## GaAlFe₂Cr₄ (Pmmm, No. 47), periodic 1/1 multilayer
r²SCAN results
mean Ga–neighbor distance (14 nearest neighbors): 2.618 Å